{"compound": "monoclinic Li3P11 (lithium phosphide)", "space_group": "Cm", "method": "r²SCAN", "DOS effective mass md* of the conduction band [m_e]": 1.1, "300 K effective density of conduction-band states NC [cm⁻³]": 2.9e+19, "E_CB2 − E_CB1 [eV]": 0.37, "effective mass of holes [m_e]": 0.72, "valence-band density-of-states effective mass [m_e]": 0.73, "effective density of states at the valence band edge at 300 K [cm⁻³]": 1.6e+19}
{"compound": "Cs4InSbCl12", "space_group": "P4/mmm", "method": "r²SCAN+rVV10", "DOS effective mass md* of the conduction band [m_e]": 1.2, "300 K effective density of conduction-band states NC [cm⁻³]": 3.2e+19, "E_CB2 − E_CB1 [eV]": 3.16, "effective mass of holes [m_e]": 2.5, "valence-band density-of-states effective mass [m_e]": 3.8, "effective density of states at the valence band edge at 300 K [cm⁻³]": 1.8e+20}
{"compound": "monoclinic PrSmCl3 (praseodymium samarium chloride)", "space_group": "C2/m", "method": "r²SCAN+rVV10", "DOS effective mass md* of the conduction band [m_e]": 4.4, "300 K effective density of conduction-band states NC [cm⁻³]": 2.3e+20, "E_CB2 − E_CB1 [eV]": 0.10, "effective mass of holes [m_e]": 2.4, "valence-band density-of-states effective mass [m_e]": 3.8, "effective density of states at the valence band edge at 300 K [cm⁻³]": 1.9e+20}
{"compound": "moganite (silicon(IV) oxide)", "space_group": "C2/c", "method": "r²SCAN", "DOS effective mass md* of the conduction band [m_e]": 0.50, "300 K effective density of conduction-band states NC [cm⁻³]": 8.9e+18, "E_CB2 − E_CB1 [eV]": 2.88, "effective mass of holes [m_e]": 5.6, "valence-band density-of-states effective mass [m_e]": 8.4, "effective density of states at the valence band edge at 300 K [cm⁻³]": 6.1e+20}
{"compound": "cristobalite-like GeSe2", "space_group": "I-42d", "method": "r²SCAN+rVV10", "DOS effective mass md* of the conduction band [m_e]": 1.0, "300 K effective density of conduction-band states NC [cm⁻³]": 2.5e+19, "E_CB2 − E_CB1 [eV]": 0.00, "effective mass of holes [m_e]": 0.72, "valence-band density-of-states effective mass [m_e]": 0.71, "effective density of states at the valence band edge at 300 K [cm⁻³]": 1.5e+19}
{"compound": "trigonal KLi2LaSb2 (potassium lithium lanthanum antimonide)", "space_group": "P-3m1", "method": "r²SCAN+rVV10", "DOS effective mass md* of the conduction band [m_e]": 2.3, "300 K effective density of conduction-band states NC [cm⁻³]": 9e+19, "E_CB2 − E_CB1 [eV]": 1.06, "effective mass of holes [m_e]": 0.56, "valence-band density-of-states effective mass [m_e]": 1.9, "effective density of states at the valence band edge at 300 K [cm⁻³]": 6.7e+19}
{"compound": "monoclinic RbPaOSe2", "space_group": "P2_1/m", "method": "r²SCAN+rVV10", "DOS effective mass md* of the conduction band [m_e]": 22, "300 K effective density of conduction-band states NC [cm⁻³]": 2.7e+21, "E_CB2 − E_CB1 [eV]": 0.00, "effective mass of holes [m_e]": 4.8, "valence-band density-of-states effective mass [m_e]": 7.8, "effective density of states at the valence band edge at 300 K [cm⁻³]": 5.4e+20}
{"compound": "K2Ge(IO3)6", "space_group": "R-3", "method": "r²SCAN", "DOS effective mass md* of the conduction band [m_e]": 1.2, "300 K effective density of conduction-band states NC [cm⁻³]": 3.5e+19, "E_CB2 − E_CB1 [eV]": 0.33, "effective mass of holes [m_e]": 12, "valence-band density-of-states effective mass [m_e]": 19, "effective density of states at the valence band edge at 300 K [cm⁻³]": 2.1e+21}
{"compound": "monoclinic AgIn5S8 (silver indium sulfide)", "space_group": "C2", "method": "r²SCAN+rVV10", "DOS effective mass md* of the conduction band [m_e]": 0.21, "300 K effective density of conduction-band states NC [cm⁻³]": 2.3e+18, "E_CB2 − E_CB1 [eV]": 1.19, "effective mass of holes [m_e]": 1.1, "valence-band density-of-states effective mass [m_e]": 1.3, "effective density of states at the valence band edge at 300 K [cm⁻³]": 3.5e+19}
{"compound": "LiTl4I5", "space_group": "R-3m", "method": "r²SCAN+rVV10", "DOS effective mass md* of the conduction band [m_e]": 0.85, "300 K effective density of conduction-band states NC [cm⁻³]": 1.9e+19, "E_CB2 − E_CB1 [eV]": 0.64, "effective mass of holes [m_e]": 0.39, "valence-band density-of-states effective mass [m_e]": 0.37, "effective density of states at the valence band edge at 300 K [cm⁻³]": 5.7e+18}
{"compound": "monoclinic intermetallic CsRb3Hg2Pb2", "space_group": "Pm", "method": "r²SCAN", "DOS effective mass md* of the conduction band [m_e]": 0.60, "300 K effective density of conduction-band states NC [cm⁻³]": 1.2e+19, "E_CB2 − E_CB1 [eV]": 0.28, "effective mass of holes [m_e]": 1.3, "valence-band density-of-states effective mass [m_e]": 2.1, "effective density of states at the valence band edge at 300 K [cm⁻³]": 7.8e+19}
{"compound": "monoclinic K3Er2YSe6 (potassium erbium yttrium selenide)", "space_group": "C2/m", "method": "r²SCAN+rVV10", "DOS effective mass md* of the conduction band [m_e]": 1.4, "300 K effective density of conduction-band states NC [cm⁻³]": 4e+19, "E_CB2 − E_CB1 [eV]": 0.38, "effective mass of holes [m_e]": 0.69, "valence-band density-of-states effective mass [m_e]": 1.4, "effective density of states at the valence band edge at 300 K [cm⁻³]": 4e+19}
{"compound": "triclinic C16H13ClO2S", "space_group": "P-1", "method": "r²SCAN+rVV10", "DOS effective mass md* of the conduction band [m_e]": 9.2, "300 K effective density of conduction-band states NC [cm⁻³]": 7e+20, "E_CB2 − E_CB1 [eV]": 0.10, "effective mass of holes [m_e]": 6.9, "valence-band density-of-states effective mass [m_e]": 7.9, "effective density of states at the valence band edge at 300 K [cm⁻³]": 5.6e+20}
{"compound": "thomsenolite (NaCaAlF6·H2O)", "method": "r²SCAN", "DOS effective mass md* of the conduction band [m_e]": 0.55, "300 K effective density of conduction-band states NC [cm⁻³]": 1e+19, "E_CB2 − E_CB1 [eV]": 0.39, "effective mass of holes [m_e]": 21, "valence-band density-of-states effective mass [m_e]": 14, "effective density of states at the valence band edge at 300 K [cm⁻³]": 1.3e+21}
{"compound": "orthorhombic LiTl2VCl5 (lithium thallium vanadium chloride)", "space_group": "Cmc2_1", "method": "r²SCAN+U+rVV10", "DOS effective mass md* of the conduction band [m_e]": 1.8, "300 K effective density of conduction-band states NC [cm⁻³]": 5.9e+19, "energy distance to the next-lowest conduction band with the same spin orientation [eV]": 0.23, "absolute energy difference between the majority- and minority-spin conduction band edges [eV]": 0.00, "effective mass of holes [m_e]": 5.1, "valence-band density-of-states effective mass [m_e]": 3.3}
{"compound": "tetragonal K3MgH5 (potassium magnesium hydride)", "space_group": "I4/mcm", "method": "r²SCAN", "DOS effective mass md* of the conduction band [m_e]": 2.1, "300 K effective density of conduction-band states NC [cm⁻³]": 7.5e+19, "E_CB2 − E_CB1 [eV]": 0.03, "effective mass of holes [m_e]": 3.5, "valence-band density-of-states effective mass [m_e]": 3.2, "effective density of states at the valence band edge at 300 K [cm⁻³]": 1.4e+20}
{"compound": "monoclinic C10H12Cl2N2Si", "space_group": "C2/c", "method": "r²SCAN+rVV10", "DOS effective mass md* of the conduction band [m_e]": 16, "300 K effective density of conduction-band states NC [cm⁻³]": 1.6e+21, "E_CB2 − E_CB1 [eV]": 0.00, "effective mass of holes [m_e]": 22, "valence-band density-of-states effective mass [m_e]": 19, "effective density of states at the valence band edge at 300 K [cm⁻³]": 2e+21}
{"compound": "triclinic Mn2OF2", "space_group": "P1", "method": "r²SCAN+U", "DOS effective mass md* of the conduction band [m_e]": 0.38, "300 K effective density of conduction-band states NC [cm⁻³]": 5.9e+18, "energy distance to the next-lowest conduction band with the same spin orientation [eV]": 1.86, "absolute energy difference between the majority- and minority-spin conduction band edges [eV]": 0.02, "valence-band density-of-states effective mass [m_e]": 11, "effective density of states at the valence band edge at 300 K [cm⁻³]": 9.2e+20}
{"compound": "tetragonal LiTl2PSe4", "space_group": "I-4", "method": "r²SCAN+rVV10", "DOS effective mass md* of the conduction band [m_e]": 1.6, "300 K effective density of conduction-band states NC [cm⁻³]": 5.1e+19, "E_CB2 − E_CB1 [eV]": 0.67, "effective mass of holes [m_e]": 0.62, "valence-band density-of-states effective mass [m_e]": 0.95, "effective density of states at the valence band edge at 300 K [cm⁻³]": 2.3e+19}
{"compound": "trigonal Ba2H3I", "space_group": "P-3m1", "method": "r²SCAN", "DOS effective mass md* of the conduction band [m_e]": 1.2, "300 K effective density of conduction-band states NC [cm⁻³]": 3.2e+19, "E_CB2 − E_CB1 [eV]": 0.51, "effective mass of holes [m_e]": 0.49, "valence-band density-of-states effective mass [m_e]": 1.0, "effective density of states at the valence band edge at 300 K [cm⁻³]": 2.5e+19}
{"compound": "monoclinic Cs5Ga3Se7 (cesium gallium selenide)", "space_group": "C2/m", "method": "r²SCAN+rVV10", "DOS effective mass md* of the conduction band [m_e]": 1.6, "300 K effective density of conduction-band states NC [cm⁻³]": 4.9e+19, "E_CB2 − E_CB1 [eV]": 0.00, "effective mass of holes [m_e]": 4.9, "valence-band density-of-states effective mass [m_e]": 4.2, "effective density of states at the valence band edge at 300 K [cm⁻³]": 2.1e+20}
{"compound": "orthorhombic Sr2GeS4", "space_group": "Pnma", "method": "r²SCAN+rVV10", "DOS effective mass md* of the conduction band [m_e]": 0.68, "300 K effective density of conduction-band states NC [cm⁻³]": 1.4e+19, "E_CB2 − E_CB1 [eV]": 0.19, "effective mass of holes [m_e]": 0.94, "valence-band density-of-states effective mass [m_e]": 1.6, "effective density of states at the valence band edge at 300 K [cm⁻³]": 4.9e+19}
{"compound": "monoclinic NaPdF3 (sodium palladium fluoride)", "space_group": "P2_1/m", "method": "r²SCAN", "DOS effective mass md* of the conduction band [m_e]": 5.1, "300 K effective density of conduction-band states NC [cm⁻³]": 2.8e+20, "E_CB2 − E_CB1 [eV]": 0.43, "effective mass of holes [m_e]": 2.2, "valence-band density-of-states effective mass [m_e]": 3.4, "effective density of states at the valence band edge at 300 K [cm⁻³]": 1.6e+20}
{"compound": "monoclinic RbUCl4 (rubidium uranium chloride)", "space_group": "C2/c", "method": "r²SCAN+U", "DOS effective mass md* of the conduction band [m_e]": 3.0, "300 K effective density of conduction-band states NC [cm⁻³]": 1.3e+20, "energy distance to the next-lowest conduction band with the same spin orientation [eV]": 1.28, "absolute energy difference between the majority- and minority-spin conduction band edges [eV]": 1.07, "effective mass of holes [m_e]": 0.53, "valence-band density-of-states effective mass [m_e]": 2.1}